With transition-state theory on rev-vdW-DF2//r²SCAN+rVV10, we obtain for tetrakis(ethylmethylamido)hafnium adsorbed on a full inhibitor layer of 3-hexyne (bound by hexyne → C6H9* + ½ H2; 3.2 per nm²) on bare Ru(0001) (1.57 nm² cell, gas at 10 Pa) (remark: not checked against measurements; with estimated vibrations) a lg θeq for molecular adsorption at 250 °C, with no reactions considered of -10.7. Calculations on bis(ethylcyclopentadienyl)ruthenium adsorbed on a full inhibitor layer of acetic acid (bound by AcOH + OH* → C2H3O2* + H2O; 6.7 per nm²), less one molecule per cell, on amorphous HfO2 with 6.7 OH/nm² (surface cell area 1.19 nm², p = 10 Pa) with transition-state theory on HSE06-D3(BJ)//r²SCAN+rVV10 (remark: not checked against measurements; one patch of a glass that a learned potential made; with estimated vibrations) yield a lg θeq for molecular adsorption at 250 °C, with no reactions considered of -8.4. With transition-state theory on HSE06-D3(BJ)//r²SCAN+rVV10, we obtain for RuO4 adsorbed on a full inhibitor layer of (dimethylamino)trimethylsilane (bound by SiMe3(NMe2) + H* → SiC3H9* + C2H7N; 2.8 per nm²) on amorphous SiO2 with 4.1 OH/nm² (surface cell area 1.45 nm², p = 10 Pa) (remark: not checked against measurements; one patch of a glass that a learned potential made; the slab has a lower form; with estimated vibrations) a lg θeq for molecular adsorption at 250 °C, with no reactions considered of -8.4. Calculations on H2O adsorbed on a full inhibitor layer of 3-hexyne (bound by hexyne → C6H9* + ½ H2; 3.3 per nm²) on bare Mo(110) surface (surface cell area 1.54 nm², p = 10 Pa) with transition-state theory on rev-vdW-DF2//r²SCAN+rVV10 (remark: r2SCAN+rVV10 missed its lab check on layers' densities and losses) yield a lg θeq for molecular adsorption at 250 °C, with no reactions considered of -8.8. With transition-state theory on r²SCAN+rVV10, we obtain for trichloro(cyclopentadienyl)hafnium adsorbed on a full inhibitor layer of acetylacetone (enol) (bound by Hacac → C5H7O2* + ½ H2; 2.7 per nm²), less one molecule per cell, on bare W(110) (1.48 nm² cell, gas at 10 Pa) (remark: not checked against measurements; with estimated vibrations) a lg θeq for molecular adsorption at 250 °C, with no reactions considered of 0.0. Calculations on bis(tert-butylimido)bis(dimethylamido)molybdenum adsorbed on amorphous Si3N4 with 4.3 NH2 and 4.3 NH per nm² (2.33 nm² cell, gas at 10 Pa) with transition-state theory on rev-vdW-DF2//r²SCAN+rVV10 (remark: not checked against measurements; one patch of a glass that a learned potential made; the slab has a lower form) yield a lg θeq for molecular adsorption at 250 °C, with no reactions considered of -7.0. Calculations on tetrakis(ethylmethylamido)hafnium adsorbed on a full inhibitor layer of ethanol (bound by EtOH → C2H5O* + ½ H2; 4.7 per nm²) on bare Cu(111) surface (surface cell area 1.48 nm², p = 10 Pa) with transition-state theory on r²SCAN+rVV10 (remark: not checked against measurements; with estimated vibrations) yield a lg θeq for molecular adsorption at 250 °C, with no reactions considered of -10.4. With transition-state theory on optB88-vdW//r²SCAN+rVV10, we obtain for tricarbonyl(trimethylenemethane)ruthenium adsorbed on a full inhibitor layer of trimethoxy(propyl)silane (bound by Si(nPr)(OMe)3 + H* → SiC5H13O2* + CH4O; 1.8 per nm²), less one molecule per cell, on TiN(111) capped by 1 ML O in the next-layer N positions, with one in three O bearing H (surface cell area 1.62 nm², p = 10 Pa) (remark: not checked against measurements; with estimated vibrations) a lg θeq for molecular adsorption at 250 °C, with no reactions considered of -4.9. With transition-state theory on ωB97M-V//r²SCAN+rVV10, we obtain for MoO2Cl2 adsorbed on a full inhibitor layer of iodoethane (bound by EtI + H* → C2H5* + HI; 4.5 per nm²) on amorphous Al2O3 with 7.2 OH per nm² (1.11 nm² cell, gas at 10 Pa) (remark: not checked against measurements; one patch of a glass that a learned potential made; the slab has a lower form; with estimated vibrations) a lg θeq for molecular adsorption at 400 °C, with no reactions considered of -6.0. Calculations on MoO2Cl2 adsorbed on a full inhibitor layer of butanethiol (bound by BuSH + OH* → C4H9S* + H2O; 4.1 per nm²), less one molecule per cell, on OH-terminated a-WO3 (4.1 OH/nm²) as a model for tungsten native oxide (surface cell area 1.46 nm², p = 10 Pa) with transition-state theory on ωB97M-V//r²SCAN+rVV10 (remark: not checked against measurements; one patch of a glass that a learned potential made; with estimated vibrations) yield a lg θeq for molecular adsorption at 400 °C, with no reactions considered of -7.5.